DFT results

When the (11-20) surface plane of S2SeTe2Zn5 (space group R3m) (8.1 Å thick film) is calculated with r2SCAN meta-GGA, the surface formation energy is 0.26 J m-2. We ran MACE-MPA-0 (machine-learned potential) on the (100) surface of CaNi2Ga2 (space group I4/mmm) (4.1 Å film) and found that its surface formation energy is 1.01 J m-2. When the (10-10) surface plane of Ag3Mg3Pd2 (space group P-62m) (18.8 Å thick film) is calculated with optB88-vdW (remark: doubtful: it includes the strain energy of another functional's geometry), the surface formation energy is 1.24 J m-2. We ran r²SCAN+SOC on the (010) surface plane of Sb5SeY6 (space group C2/m) (12.8 Å thick film) (remark: doubtful: it includes the strain energy of another functional's geometry) and found that its surface formation energy is 1.16 J m-2. When the (010) surface plane of Ge3Mn2PdSc3 (space group Amm2) (22.5 Å thick film) is calculated with GGA-PBEsol (remark: not the ground state), the surface formation energy is 2.07 J m-2. When the (100) surface plane of In3MgSr (space group I-4m2) (7.0 Å thick film) is calculated with MACE-MPA-0 (machine-learned potential), the surface formation energy is 0.58 J m-2. We ran HISS on the (010) surface plane of Ba2Bi2In2P (space group C2/m) (4.3 Å thick film) (remark: doubtful: it includes the strain energy of another functional's geometry) and found that its surface formation energy is 0.50 J m-2. We ran HSEsol on the (110) surface plane of Ni2Pt2W (space group C2/m) (9.5 Å thick film) (remark: doubtful: it includes the strain energy of another functional's geometry) and found that its surface formation energy is 2.96 J m-2. When the (101) surface plane of scheelite-type CaO4W (14.2 Å thick film) is calculated with PET-OMAD-S (machine-learned potential), the surface formation energy is 0.61 J m-2. When the (010) surface plane of ClCsO2Rb (space group Cm) (9.7 Å thick film) is calculated with HSE06 hybrid DFT (remark: doubtful: it includes the strain energy of another functional's geometry), the surface formation energy is 0.13 J m-2. When the (11-20) surface plane of Ag4CuIn3 (space group P3m1) (6.1 Å thick film) is calculated with DFT-LDA (remark: doubtful: it includes the strain energy of another functional's geometry), the surface formation energy is 0.92 J m-2. When the (110) surface plane of AlCa2Sr (space group P4mm) (8.2 Å thick film) is calculated with HSE06 hybrid DFT (remark: doubtful: it includes the strain energy of another functional's geometry), the surface formation energy is 0.52 J m-2. When the (110) surface plane of IrMgSc2 (space group Fm-3m) (9.4 Å thick film) is calculated with HSE06 hybrid DFT (remark: doubtful: it includes the strain energy of another functional's geometry), the surface formation energy is 1.38 J m-2. When the (010) surface plane of AsGaIn4P4 (space group Imm2) (4.1 Å thick film) is calculated with HISS (remark: doubtful: it includes the strain energy of another functional's geometry), the surface formation energy is 0.60 J m-2. We ran HSE06 hybrid DFT on the (10-10) surface plane of AuCuO2 (space group P6_3/mmc) (5.2 Å thick film) (remark: doubtful: it includes the strain energy of another functional's geometry) and found that its surface formation energy is 0.27 J m-2. We ran GGA-PBEsol on the (11-20) surface of MgYAlGe2 (space group P3m1) (8.5 Å film) and found that its surface formation energy is 1.08 J m-2. We ran r2SCAN meta-GGA on the (010) surface plane of Al2AuTi3 (space group Cmmm) (11.7 Å thick film) and found that its surface formation energy is 1.94 J m-2. When the (10-10) surface plane of GaRu3Ti2 (space group P-3m1) (3.7 Å thick film) is calculated with MACE-MPA-0 (machine-learned potential), the surface formation energy is 2.47 J m-2. When the (110) surface plane of Ir4Zn5 (space group I4/mmm) (11.2 Å thick film) is calculated with GGA-PBEsol, the surface formation energy is 2.54 J m-2. When the (010) surface plane of Li2NbO3 (space group C2/m) (8.8 Å thick film) is calculated with HSE06 hybrid DFT, the surface formation energy is 1.67 J m-2. We ran r2SCAN meta-GGA on the (010) surface of CaPtGa2 (space group Cmcm) (15.1 Å film) and found that its surface formation energy is 0.90 J m-2. We ran r²SCAN+rVV10 on the (010) surface plane of CoFe3Ni6 (space group P2_1/m) (6.0 Å thick film) (remark: doubtful: it includes the strain energy of another functional's geometry) and found that its surface formation energy is 2.50 J m-2. When the (10-10) surface plane of Fe3SiZr2 (space group P6_3/mmc) (8.5 Å thick film) is calculated with HSE06 hybrid DFT (remark: doubtful: it includes the strain energy of another functional's geometry), the surface formation energy is 2.11 J m-2. We ran r2SCAN meta-GGA on the (001) surface plane of LaO4V (space group I4_1/a) (11.9 Å thick film) and found that its surface formation energy is 0.73 J m-2. We ran SG4 on the (010) surface of Cs2BeO2 (space group C2/m) (11.7 Å film) (remark: doubtful: it includes the strain energy of another functional's geometry) and found that its surface formation energy is 0.12 J m-2. When the (11-20) surface plane of Ca2CuMg2 (space group R-3m) (5.2 Å thick film) is calculated with HSE06 hybrid DFT (remark: doubtful: it includes the strain energy of another functional's geometry), the surface formation energy is 0.60 J m-2. We ran r2SCAN meta-GGA on the (101) surface plane of Ga3Rh2Ru (space group P4/mmm) (8.5 Å thick film) and found that its surface formation energy is 2.17 J m-2. We ran GGA-PBEsol on the (110) surface plane of Co4Ti3V (space group P4/mmm) (6.2 Å thick film) and found that its surface formation energy is 2.10 J m-2. When the (010) surface plane of MgRhSi2 (space group Cmcm) (4.5 Å thick film) is calculated with HSE12s (remark: doubtful: it includes the strain energy of another functional's geometry), the surface formation energy is 1.41 J m-2. We ran PET-OMat-S (machine-learned potential) on the (001) surface plane of Au8Ga2Sc (space group C2/m) (19.4 Å thick film) and found that its surface formation energy is 0.69 J m-2. When the (100) surface plane of Si10Ta2W3 (space group C2/m) (12.5 Å thick film) is calculated with GGA-PBEsol, the surface formation energy is 2.51 J m-2. We ran HSE06 hybrid DFT on the (110) surface of Mn2Fe3Pd3Ni2 (space group P4mm) (3.8 Å film) (remark: not the ground state; doubtful: it includes the strain energy of another functional's geometry) and found that its surface formation energy is 1.54 J m-2.